crystal	system	functional	remark	quadrupole coupling C_Q of ¹⁷O [MHz]	field-gradient asymmetry η
a-InGaZnO4 model prepared by cooling at 270 K/ps	O atom (bonded to 2 In and 1 Ga; 3.09 Å from the defect) at an O vacancy holding two H (charge +2; as one H on metal and a hydroxyl; the missing O was bonded to 2 In, 1 Ga and 1 Zn; nearest metals Ga at 1.7 Å, Zn at 2.2 Å, In at 2.3 Å, In at 2.3 Å and In at 3.7 Å)	DFT (r2SCAN)	such values missed their lab check; a learned potential made the glass	4.30	0.60